Calculated properties

SrBi2PbO6 (R3) by DD-r2SCANH -> calculated band gap 3.35 eV
CrLi2F4 (C2/m) by HSE06 -> calculated band gap 4.32 eV
Ba3Ni2O6 (I4/mmm), -0.8% biaxial strain in the (100) plane by r2SCAN -> calculated band gap 0.00 eV
Mo2Ir3Co3 (Pm), +1% uniaxial strain along [100] by PBEsol -> calculated band gap 0.00 eV
ScY3O6 (R3) by revM11 -> calculated band gap 11.59 eV
OsMnBaO6 (P312), magnetic configuration: parallel by HSE06 -> calculated band gap 0.00 eV
BiSnSe3 (R-3), biaxial ε∥ = +0.8%, (0001) plane by HSE06+D3 -> calculated band gap 0.58 eV
FeSb2O6 (P-31m), P-31m order with 67% unlike pairs by rMGGAC -> calculated band gap 0.00 eV
Sr4Au6AlGa (Fmm2) by HSE06 -> calculated band gap 0.00 eV
Bi3PTe6 (R3m) by PBEsol0 -> calculated band gap 0.91 eV
HgNiC4N4S4 (I-4) by PBEsol+DMFT -> calculated band gap 2.37 eV
SnZnRh4Sc2 (R-3m) by r2SCAN+rVV10 -> calculated band gap 0.00 eV
Al6AgRhRu2 (Amm2) by HISS -> calculated band gap 0.00 eV
Al3PtCo2 (P4/mmm) by r2SCAN -> calculated band gap 0.00 eV
PbSi4O9 (C2) by r2SCAN+rVV10 -> calculated band gap 3.80 eV
Na2CdGeSe3Te (Cm) by HSE06 -> calculated band gap 1.48 eV
MoZr2HfN4 (C2) by HSE06 -> calculated band gap 0.00 eV
PdPtCoY4 (P2/m) by HSEsol+SOC -> calculated band gap 0.00 eV
Li3PSe4 (Pmn21), biaxial ε∥ = -1.6%, (010) plane by HSE06 -> calculated band gap 2.91 eV
LaAgRb2Cl6 (Fm-3m), +1.5% (110) biaxial strain, out-of-plane dimension fixed by PBEsol -> calculated band gap 3.27 eV
α-SrSiO3 (C2/c), +1.2% uniaxial strain along [010] by HSE06 -> calculated band gap 6.39 eV
Sc2YAlN4 (Cm) by HSEsol -> calculated band gap 1.34 eV
MnAu2SiSe4 (I-42m) by optB86b-vdW -> calculated band gap 0.00 eV
Ti4SnS10 (C2/m), +3.6% biaxial strain in the (001) plane, other dimensions held by rev-vdW-DF2 -> calculated band gap 0.26 eV